Task: estimate the HSE06 on r²SCAN geometries result for an O atom (bonded to 3 In; 2.87 Å from the defect) at an O vacancy (charge +2; the missing O was bonded to 3 In and 1 Zn; nearest metals In at 2.1 Å, In at 2.2 Å, Zn at 2.4 Å, In at 2.8 Å and Zn at 3.5 Å) in non-crystalline In–Ga–Zn oxide with [In]:[Ga]:[Zn] = 1:1:2 (remark: such values missed their lab check; a learned potential made the glass; includes a lasting rearrangement of the glass).
Answer: quadrupole coupling C_Q of ¹⁷O 6.03 MHz

Q: What does r²SCAN give for Ge on Ga's site next to interstitial N in wurtzite GaN (P63mc) (charge 0, Cs symmetry, local vibrational mode: the 4th highest of 5, in a phonon gap)?
A: The share of the mode's kinetic energy (on the defect's N) is 0.32, the share of the mode's kinetic energy (on an N 1.43 Å from the defect's N) is 0.26, the share of the mode's kinetic energy (on a nearby Ge) is 0.08, the share of the mode's kinetic energy (on a nearby Ga) is 0.06, the share of the mode's kinetic energy (on a Ga 1.85 Å from the defect's N, the higher in share of 2 such) is 0.05 and the share of the mode's kinetic energy (on a Ga 1.85 Å from the defect's N, the lower in share of 2 such) is 0.05.

Task: estimate the r²SCAN result for antipolar HfO₂ (orthorhombic, Pbca, No. 61) with cation-site occupancies of 3.12% La and 3.12% Al and a compensating O-site vacancy fraction of 1.56% (zero stress, one Hf₃₀LaAlO₆₃ special quasirandom structure (SQS)) (remark: not checked against measurements).
Answer: energy relative to the polar Pca21 phase -17.3 meV per formula unit

Task: estimate the rev-vdW-DF2 result for a parallel bilayer of ZrS2 on GaSe midway between AbbA BcA and AbbA CaB stacking (sites lettered from the bottom, anions in capitals, strained to a common lattice) (remark: not checked against measurements; sensitive to the choice of valence shells).
Answer: energy relative to AbbA BcA stacking 19.73 meV per unit cell and interlayer spacing between the facing atomic planes 3.196 Å

Q: What does r²SCAN give for a Co dopant on a Si site (CoSi) in 4H-silicon carbide (P6₃mc, no. 186) (at the h site of Si, total magnetic moment 4 μ_B for q = -1 and 3 μ_B for q = -2) (remark: the spin is unsure; this method missed its lab check)?
A: The transition level above valence band (-1/-2) is 1.65 eV and the transition level below conduction band (-1/-2) is 0.96 eV.

Q: What does r²SCAN give for an In atom (bonded to 5 O at 2.09 to 2.16 Å) in In₂O₃ with an amorphous structure (pristine structure from quench run 1) (remark: such values missed their lab check, which had only other elements; a learned potential made the glass)?
A: The quadrupole coupling C_Q of ¹¹⁵In is 195 MHz and the field-gradient asymmetry η is 0.40.

Task: estimate the transition-state theory on r²SCAN+rVV10 result for the reaction Ru(dmbd)(CO)3 → Ru(CO)3* + dmbd* (Ru(dmbd)(CO)3 = tricarbonyl(2,3-dimethylbutadiene)ruthenium) at a full inhibitor layer of butylphosphonic acid (bound by BuPO3H2 → PC4H10O3* + ½ H2; 5.4 per nm²) on clean (111) surface of copper (in-plane cell area 1.48 nm², pressure of the gas 10 Pa) (remark: not checked against measurements; a surface atom is drawn up, over an unknown barrier; from a constrained structure, not a true saddle; its electronic state is in doubt; the top may be a constrained point on the way into the layer; with estimated vibrations).
Answer: Arrhenius activation energy of the reaction from the adsorbed state (250 °C) 3.87 eV, log10 of the prefactor of the reaction from the adsorbed state in s⁻¹ (250 °C) 11.1, log10 of the rate constant of the reaction from the adsorbed state in s⁻¹ (250 °C) -26.2 and log10 of the reaction probability per collision (250 °C) -41.7

Q: What does GGA-PBEsol give for α-PbO₂-like TiO₂ with 2 Ti → Al and 1 O vacancy per 8-formula-unit cell (a single unstressed quasi-random cell) (remark: the same calculation in r2SCAN+rVV10 missed its lab check; these methods wrongly put other TiO2 phases below rutile; the α-PbO2-type cell's phonons weren't tested)?
A: The energy relative to the rutile phase is 14.8 meV per formula unit.

Q: What does RPBE give for N solute atom at the Σ3 (112) symmetric tilt grain boundary about [11̄0] in fcc Rh (solute coverage of one atom per 0.71 nm²) (remark: the same calculation in r2SCAN missed its lab check)?
A: The segregation energy from an interstitial site in bulk Rh (negative if bound) (most stable site) is -0.65 eV.

Task: estimate the PBE0-D3(BJ)//ωB97X-D3(BJ) result for the gas-phase dissociative ionization e⁻ + SiMeI → SiMe⁺ + I + 2 e⁻ (remark: not checked against measurements).
Answer: thermochemical threshold energy at 0 K 10.20 eV

Q: What does LAK on r²SCAN geometries give for the 99 O atoms in non-crystalline In–Ga–Zn oxide with [In]:[Ga]:[Zn] = 1:2:1 (pristine structure from quench run 4) (remark: such values missed their lab check; a learned potential made the glass)?
A: The mean size of the quadrupole coupling C_Q of ¹⁷O (over all) is 4.07 MHz, the mean size of the quadrupole coupling C_Q of ¹⁷O (over the 65 bonded to 3 metals) is 4.83 MHz and the mean size of the quadrupole coupling C_Q of ¹⁷O (over the 33 bonded to 4 metals) is 2.51 MHz.

Task: estimate the LAK on r²SCAN geometries result for an O atom (bonded to 3 In; to 4 In without the defect; 3.23 Å from the defect) at interstitial H (charge +1; as a hydroxyl; nearest metals Ga at 2.4 Å, In at 2.5 Å, Ga at 2.5 Å, In at 2.6 Å and In at 3.3 Å) in amorphous ternary oxide containing indium and gallium in a mole ratio of 3 to 1 (remark: such values missed their lab check; a learned potential made the glass).
Answer: quadrupole coupling C_Q of ¹⁷O 4.82 MHz

Task: estimate the PBEsol + non-self-consistent spin-orbit coupling on rescaled r²SCAN geometries result for a free-standing 1.15 nm thick (111) film of Ta (Im-3m) (12 atomic layers) (remark: functionals differ widely on its moments).
Answer: density of states at the Fermi level 1.49 states/(eV atom)

Task: estimate the HSE result for an N-Ga3 dangling bond near the polar GaN/Si₃N₄ interfaces (0.8 Å into the GaN from interface 2, the N face, (000-1), of GaN against Si3N4, total charge 0, reaction: N-H + H′2 → N-H′ + HH′) (remark: one path at one site in one model; more than one step, with one saddle converged; not checked against measurements).
Answer: forward barrier 1.91 eV and reverse barrier 1.91 eV

Task: estimate the DFT-LDA result for rock-salt-structured MgO with Mg-site Be substitution (8 in 16 f.u.) (most stable of the configurations tested, unstressed) (remark: not checked against measurements; the rock-salt cell is probably only metastable; the rock-salt cell is far from its ideal form).
Answer: energy relative to 0.5 rock-salt MgO + 0.5 wurtzite BeO 429.9 meV per formula unit

Task: estimate the HSE result for interstitial B in alpha-AlF3 (R-3c) (remark: a lower state may be missing; the host's gap may be too narrow; this method missed its lab check).
Answer: transition level above valence band (+3/+1) 5.21 eV, transition level below conduction band (+3/+1) 5.33 eV, transition level above valence band (+1/0) 6.50 eV, transition level below conduction band (+1/0) 4.04 eV, transition level above valence band (0/-1) 8.00 eV and transition level below conduction band (0/-1) 2.53 eV

Q: What does ωB97X-D3(BJ) give for gaseous Pt(PF3) (name: (trifluorophosphine)platinum)?
A: The Hirshfeld charge on the Pt atom is -0.01 e and the Hirshfeld charge on the trifluorophosphine ligand is 0.01 e.

Task: estimate the HSE06 (partly with r²SCAN force constants) + T-matrix and Boltzmann transport result for C on In's site in zinc-blende InAs (F-43m) (charge +1, no free-carrier scattering, 1e20 defects/cm³) (remark: the same calculation in r2SCAN missed its lab check on dopants that give free carriers; from a small supercell, whose images affect the defect strongly).
Answer: mean phonon-defect scattering rate from the mass change alone (0.5 THz) 0.042 ns⁻¹, mean phonon-defect scattering rate from the mass change alone (1 THz) 0.80 ns⁻¹, mean phonon-defect scattering rate from the mass change alone (1.5 THz) 6.9 ns⁻¹ and mean phonon-defect scattering rate from the mass change alone (2 THz) 43 ns⁻¹

Task: estimate the LAK + Boltzmann transport with a constant mean free path result for B1 niobium monocarbide (r²SCAN geometry) (remark: the same calculation in r2SCAN missed its lab check).
Answer: apparent carrier density from the size of the mean Hall coefficient at 295 K 6.69 ×10²² cm⁻³ and Hall mobility at 295 K per nm of mean free path 1.30 cm²/(V s)

Task: estimate the GGA-PBEsol result for rutile TiO2 with 1 Sc for Ti and 1 F for O in 8 formula units (lowest arrangement found, stress-free, space group Imm2, the ideal rutile cell's axes a ≤ b) (remark: the same calculation in r2SCAN+rVV10 missed its lab check; undoped rutile TiO2 comes out much too soft).
Answer: soft-mode frequency along a 96 cm-1, soft-mode frequency along b 96 cm-1, soft-mode frequency along c 127 cm-1, soft-mode share of the ionic permittivity along a 0.14, soft-mode share of the ionic permittivity along b 0.14 and soft-mode share of the ionic permittivity along c 0.23

Q: What does r²SCAN give for a Zn atom (bonded to 4 O; 3.22 Å from the defect) at an O vacancy holding two H (charge +2; as one H on metal and a hydroxyl; the missing O was bonded to 2 In and 1 Ga; nearest metals Ga at 1.8 Å, In at 2.2 Å, In at 2.4 Å, Ga at 3.4 Å and Zn at 3.5 Å) in non-crystalline In–Ga–Zn oxide with [In]:[Ga]:[Zn] = 3:1:2 (remark: not checked against measurements; a learned potential made the glass; without the cell's charged background, about 0.2 eV higher per unit of positive charge; with the core hole its sign may differ)?
A: The initial-state Zn 1s binding-energy shift (relative to its element's mean in the defect-free film) is 0.37 eV and the initial-state Zn 1s binding-energy shift (relative to the same atom without the defect) is 0.11 eV.

Q: What does r²SCAN+rVV10 give for cation-codoped polar orthorhombic ZrO₂ containing Al (3.12% of cation sites) and Ta (3.12% of cation sites) (zero stress, one Zr₃₀AlTaO₆₄ special quasirandom structure (SQS))?
A: The volume per cation site is 33.67 Å³ and the mean polar displacement of the anions from their fluorite sites is 0.270 Å.

Task: estimate the ωB97M-V//r²SCAN+rVV10 result for the etch reaction CuCl(s) + CH3COOH(g) → Cu(CH3COO)(g) + HCl(g) of bulk CuCl (F-43m) (remark: only r2SCAN+rVV10 has a lab check's verdict).
Answer: overall reaction energy per atom removed 3.05 eV

Task: estimate the HISS result for oxygen vacancy near the a-Al₂O₃/a-InGaZn₄O₇ interface (3.7 Å from interface 1 in a-InGaZn₄O₇, coordinated by 1 In and 3 Zn) (remark: one site in one model; shallow levels aren't counted; a lower structure may be missing).
Answer: stable charge with the Fermi level at the VBM of amorphous InGaZn4O7 2 e and stable charge with the Fermi level at the CBM of amorphous InGaZn4O7 0.00 e

Q: What does scalar-relativistic r²SCAN give for an isolated pair of neutral As and Nb atoms (lowest electronic state found, spin-unrestricted)?
A: The net number of unpaired spins (1.3 Å apart) is 4, the net number of unpaired spins (1.4 Å apart) is 4, the net number of unpaired spins (1.5 Å apart) is 4, the net number of unpaired spins (1.6 Å apart) is 2, the net number of unpaired spins (1.8 Å apart) is 2 and the net number of unpaired spins (2 Å apart) is 2.

Q: What does GGA-PBEsol give for interstitial H in a stack of amorphous HfO2 and amorphous SiO2 between TiN(001) electrodes with 1.7 more O per nm² (3.2 Å inside the electrode from interface 1 (with the amorphous HfO2), 8.6×10¹³ per cm²) (remark: one site in one model; only its sign was checked against measurements)?
A: The shift of the electron barrier (positive if the effective work function rises) is -0.01 eV.

Q: What does r²SCAN+rVV10 give for the reaction SiH2Cl2(g) → SiHCl2* + H* (dissociative adsorption) at the two atoms of one dimer (bare Ge and bare Ge) on clean Si₀.₇₅Ge₀.₂₅(001)-(2×1) strained to Si (−1.0%) (2.36 nm² simulation cell) (remark: one random arrangement of the alloy)?
A: The Si-Ge distance at the transition state (a bond that the reaction forms) is 2.84 Å, the H-Ge distance at the transition state (a bond that the reaction forms) is 1.77 Å, the Si-H distance at the transition state (a bond that the reaction breaks) is 1.63 Å and the lower bound on the transition state's imaginary frequency is 157 cm-1.

Task: estimate the r²SCAN result for LN (R3c, no. 161) (LiNbO₃-type crystal, [011̄1̄] shear loading on (011̄2), cell otherwise free to relax).
Answer: distance between the Li-O neighbours that the load stretches most (at 14% shear strain) 2.419 Å, distance between the Li-O neighbours that the load stretches most (at 15.8% shear strain) 2.553 Å and distance between the Li-O neighbours that the load stretches most (at 16.6% shear strain) 2.627 Å

Task: estimate the LAK on r²SCAN geometries result for an In atom (neighbours O at 2.14, 2.16, 2.20, 2.25 and 2.45 Å; H at 1.80 Å; nearest metal Ga at 3.10 Å; 1.8 Å from the defect) at an O vacancy holding one H (charge -1; as H on metal; the missing O was bonded to 2 In and 1 Zn; nearest metals In at 2.0 Å, In at 2.1 Å, Zn at 2.7 Å, Zn at 3.5 Å and In at 3.6 Å) in low-density amorphous structure of InGaZnO₄ at 5.53 grams per cubic centimetre (remark: such values missed their lab check, which had only other elements; a learned potential made the glass; it may ionize in a larger cell; metals trap two of the electrons, and in HSE06 such forms are almost never as stable as charge +1).
Answer: quadrupole coupling C_Q of ¹¹⁵In -234 MHz and field-gradient asymmetry η 0.58

Q: What does transition-state theory on rev-vdW-DF2//r²SCAN+rVV10 give for the reaction Ga (adatom) + Si (top layer) → Ga (top layer) + Si (adatom) (an adatom's exchange into the top layer) on clean strained Si(001)-(2×1), ε∥ = −3.0% (2.22 nm² simulation cell) (remark: not checked against measurements; a bare dimer is flat rather than buckled in some state; a structure isn't fully relaxed)?
A: The log10 of the rate constant of crossing the barrier in s⁻¹ (400 °C) is 4.1, the log10 of the rate constant of crossing the barrier in s⁻¹ (600 °C) is 6.1, the log10 of the rate constant of crossing the barrier in s⁻¹ (800 °C) is 7.4 and the log10 of the rate constant of crossing the barrier in s⁻¹ (1000 °C) is 8.3.

Q: What does PBEsol ΔSCF on r²SCAN+rVV10 geometries give for a surface Ir atom (bonded to H and 9 Ir; 0.1 Å above the adsorbate-free surface's top heavy atom) beside reacted HBr (split into Br (on Ir) and H (on Ir)) on pristine iridium (111) substrate (θ = 0.98 nm⁻²) (remark: other products may be lower)?
A: The core-level Ir 4f7/2 binding energy (from the Fermi level, calibrated to one measured line) is 60.51 eV and the core-level Ir 4f7/2 binding-energy shift (relative to the substrate's own line) is -0.30 eV.

Q: What does r²SCAN give for an O atom (bonded to 3 In and 1 Zn; 3.18 Å from the defect) at an O vacancy (charge 0; the missing O was bonded to 1 In and 2 Ga; nearest metals Ga at 1.5 Å, In at 1.7 Å, Ga at 2.9 Å, In at 3.0 Å and Zn at 3.2 Å) in non-crystalline In–Ga–Zn oxide with [In]:[Ga]:[Zn] = 4:2:3 (remark: not checked against measurements; a learned potential made the glass; with the core hole its sign may differ)?
A: The initial-state O 1s binding-energy shift (relative to its element's mean in the defect-free film) is -0.44 eV and the initial-state O 1s binding-energy shift (relative to the same atom without the defect) is -0.26 eV.